Simulation summary

Task: estimate the r2SCAN+rVV10 result for α-cristobalite SiO2(101) with 4.9 Cl per nm² and adsorbed NH3 (associative (non-dissociative) adsorption at 0.61 nm⁻²).
Answer: deformation energy of the surface 0.03 eV, deformation energy of the adsorbate 0.00 eV, interaction energy of the deformed adsorbate and surface -0.32 eV, nonlocal dispersion term of the adsorption energy -0.12 eV, zero-point energy change on adsorption 0.06 eV and highest harmonic wavenumber of the adsorbate 3586 cm-1